## aqueous [TeO(C6H4O2)(OH)3]⁻, octahedral, singlet, ligand bound by 2 phenolic O; ligand, in any protonation state: catecholate
ωB97M-V/SMD//B3LYP-D4 with no outer waters results
lowest Wiberg bond order from Te to the ligand's phenolic O: 0.48
highest Wiberg bond order from Te to the ligand's phenolic O: 0.49
WBI for the terminal Te–oxo bond: 0.95
lowest Te–hydroxide bond order (Wiberg): 0.56
greatest Wiberg bond index from Te to a hydroxido ligand: 0.58